First-principles data

Formula; Symmetry; Method; Remark; Result
K2SnCl4·H2O; Pnma, no. 62; r²SCAN; without LO-TO splitting; ω_max(Γ) 3719 cm⁻¹
BaTeO3; P21/m; r²SCAN; -; highest polar longitudinal optical phonon frequency 763 cm⁻¹